DFT results

Th3Pt in Pnma | r2SCAN meta-GGA | density: 12.66 g/cm³ | energy above competing phases: 47 meV/atom | cohesive energy: 6.48 eV/atom | states at Fermi level: 1.22 per eV per atom
TlInS2-III in P6_3/mmc | r²SCAN+rVV10 | density: 6.71 g/cm³ | energy above competing phases: -30 meV/atom | cohesive energy: 3.50 eV/atom
KB6 in Pm-3m | r2SCAN meta-GGA | density: 2.31 g/cm³ | energy above competing phases: -9 meV/atom | states at Fermi level: 0.17 per eV per atom; vs observed: density = 2.29 g/cm³ (CaB6 type, cubic, liquid displacement)
α-Ga4GeO8 | r2SCAN meta-GGA | density: 5.61 g/cm³ | energy above competing phases: 1 meV/atom | cohesive energy: 4.90 eV/atom
Ag2InAlSe2S2 in C2 | r2SCAN meta-GGA | density: 4.91 g/cm³ | energy above competing phases: 37 meV/atom | cohesive energy: 3.52 eV/atom
ZrGe2O6 in P-31m | r2SCAN meta-GGA | density: 5.85 g/cm³ | energy above competing phases: 32 meV/atom | cohesive energy: 5.80 eV/atom
YNi3ZnAl in P2/m | r2SCAN meta-GGA | density: 6.81 g/cm³ | energy above competing phases: 17 meV/atom | cohesive energy: 4.34 eV/atom | states at Fermi level: 0.58 per eV per atom
Cs2TlCaBr6 in Fm-3m | r²SCAN+rVV10 | density: 4.38 g/cm³ | energy above competing phases: 74 meV/atom | cohesive energy: 3.21 eV/atom
LiNi2O4 in Imma | r²SCAN+U | density: 4.84 g/cm³ | energy above competing phases: -8 meV/atom
Ni2AlSi3 in P-4m2 | r2SCAN meta-GGA | density: 4.78 g/cm³ | energy above competing phases: -20 meV/atom | cohesive energy: 4.96 eV/atom | states at Fermi level: 0.17 per eV per atom
In4Bi3As in Pm-3m | r²SCAN+rVV10 | density: 8.47 g/cm³ | energy above competing phases: 153 meV/atom | cohesive energy: 2.63 eV/atom | states at Fermi level: 0.58 per eV per atom
Ca6AlCr3Si6O24 in C2/c | r²SCAN+U | density: 3.78 g/cm³ | energy above competing phases: 1 meV/atom
Sr4V4O11 in R-3m | r2SCAN meta-GGA | density: 4.88 g/cm³ | energy above competing phases: 18 meV/atom | cohesive energy: 5.96 eV/atom
Ca3Rh2Bi3 in Cmcm | GGA-PBEsol | density: 7.96 g/cm³ | states at Fermi level: 0.51 per eV per atom
NaCrP2S6 in P21/c | r2SCAN meta-GGA | density: 2.38 g/cm³ | energy above competing phases: 12 meV/atom | cohesive energy: 3.63 eV/atom
Ta3Pd2 in I4/mmm | r²SCAN+rVV10 | density: 15.18 g/cm³ | energy above competing phases: 2 meV/atom | cohesive energy: 7.09 eV/atom | states at Fermi level: 0.66 per eV per atom
Li3HoSb2 in P-3m1 | optB86b-vdW | density: 5.73 g/cm³ | energy above competing phases: -17 meV/atom | states at Fermi level: 0.05 per eV per atom
Ag2CdGeO4 in Pmn2_1 | r2SCAN meta-GGA | density: 6.50 g/cm³ | energy above competing phases: 47 meV/atom | cohesive energy: 3.80 eV/atom
Sc4SbTe3 in I4/mmm | r²SCAN+D4 | density: 5.63 g/cm³ | energy above competing phases: 51 meV/atom | states at Fermi level: 0.57 per eV per atom
AgMg2InSe4 in Pmn21 | r²SCAN+rVV10 | density: 4.54 g/cm³ | energy above competing phases: 18 meV/atom | cohesive energy: 3.50 eV/atom
InGeTe3 in R-3 | GGA-PBEsol | density: 6.13 g/cm³ | energy above competing phases: 10 meV/atom
Ca6RhPt in P-31c | r2SCAN meta-GGA | density: 3.30 g/cm³ | energy above competing phases: 39 meV/atom | cohesive energy: 3.40 eV/atom | states at Fermi level: 0.53 per eV per atom
Tm4RhAg in F-43m | r2SCAN meta-GGA | density: 10.26 g/cm³ | energy above competing phases: -8 meV/atom | states at Fermi level: 0.76 per eV per atom
CeCu2Zn3 in P6/mmm | r2SCAN meta-GGA | density: 7.83 g/cm³ | energy above competing phases: -38 meV/atom | cohesive energy: 2.99 eV/atom | states at Fermi level: 0.62 per eV per atom
MgGa2SnN4 in Pmn2_1 | rev-vdW-DF2 | density: 5.48 g/cm³ | energy above competing phases: 19 meV/atom
Ge2Se3 in R-3m | r2SCAN meta-GGA | density: 5.53 g/cm³ | energy above competing phases: 109 meV/atom | cohesive energy: 3.24 eV/atom | states at Fermi level: 0.47 per eV per atom
ordered W0.1875Mo0.8125 in Amm2 | r2SCAN meta-GGA | density: 11.90 g/cm³ | energy above competing phases: 2 meV/atom | cohesive energy: 6.06 eV/atom | states at Fermi level: 0.48 per eV per atom
Ni6SiAs in P4/mmm | r2SCAN meta-GGA | density: 8.76 g/cm³ | energy above competing phases: 35 meV/atom | cohesive energy: 4.71 eV/atom | states at Fermi level: 0.47 per eV per atom
M'-type LuTaO4 | r²SCAN+U | density: 9.77 g/cm³ | energy above competing phases: -64 meV/atom; vs observed: LuTaO4 (phase not stated): density = 9.75 g/cm³
Ru3Rh in P6_3/mmc | r2SCAN meta-GGA | density: 12.46 g/cm³ | energy above competing phases: 12 meV/atom | cohesive energy: 6.08 eV/atom | states at Fermi level: 0.85 per eV per atom
Sc3As2Te in I4/mmm | r2SCAN meta-GGA | density: 5.15 g/cm³ | energy above competing phases: 89 meV/atom | cohesive energy: 4.84 eV/atom | states at Fermi level: 0.32 per eV per atom
Hf5C4N in C2/m | r2SCAN meta-GGA | density: 12.86 g/cm³ | energy above competing phases: 1 meV/atom | cohesive energy: 8.05 eV/atom | states at Fermi level: 0.14 per eV per atom